First-principles data

Formula & Symmetry & Case & Method & Remark & Result \\
\hline
amorphous SiO2 with 4.1 OH per nm² & - & band of the wag of CH2 bonded to C and N (mixed with the umbrella of CH3 bonded to C; 2 modes per cell) at the reacting site before the step O-H* + (O)2Hf(NEtMe)2* → (O)3Hf(NEtMe)* + HNEtMe (earlier: Hf(NEtMe)4 binds at O-H and loses NEtMe as HNEtMe, then the grafted group loses NEtMe as HNEtMe to another O-H), 1.5 nm² cell & r2SCAN+rVV10 & such values missed their lab check in r2SCAN+rVV10; one small patch, and a learned potential made the glass & harmonic wavenumber of the band's lowest mode 1364 cm-1; harmonic wavenumber of the band's highest mode 1387 cm-1 \\
monoclinic HfO$_2$ & - & nitrogen-for-oxygen substitution adjacent to a nitrogen-for-oxygen substitution, at O sites with 4 Hf neighbors (average 2.20 Å) and 4 Hf neighbors (average 2.20 Å), spin moment 1 μB in the -1 charge state and 0 μB in the -2 charge state, with the -2 charge state in a metastable structure & HISS & one charge is never the lowest (negative U); the pair isn't bound at some charges; the host also self-traps holes; such values missed their lab check & emission width at 0 K (hole capture at charge -2) 0.50 eV \\
alpha-Al$_2$O$_3$ & R$\bar{3}$c, #167 & lead-for-aluminum substitution, most stable geometry for each charge state & DD-r2SCAN & the supercell may bias an open shell's anisotropy; not checked against measurements & slope of the formation energy with tensile biaxial strain in the (001) plane (charge 0) -507 meV/%; slope of the formation energy with tensile strain under uniaxial stress along [100] (charge 0) -179 meV/% \\